Task: estimate the DFT-r2SCAN result for an O atom (bonded to 1 In and 2 Ga; 2.91 Å from the defect) at an O vacancy holding one H (charge +1; as H on metal; the missing O was bonded to 3 In; nearest metals In at 2.0 Å, In at 2.2 Å, In at 2.3 Å, Ga at 3.2 Å and Zn at 3.6 Å) in amorphous InGaZnO4 of low density (4.75 g/cm³) (remark: not checked against measurements; a learned potential made the glass; without the cell's charged background, about 0.2 eV higher per unit of positive charge; with the core hole its sign may differ).
Answer: initial-state chemical shift of the O 1s binding energy from its mean in the defect-free film 0.62 eV and ΔEB(O 1s, initial state) with respect to the same site in the defect-free cell 0.16 eV